RbAg2TaS4 (space group I-42m) | r²SCAN+rVV10 | density 5.08 g/cm³ | energy above competing phases 39 meV/atom | cohesive energy 4.32 eV/atom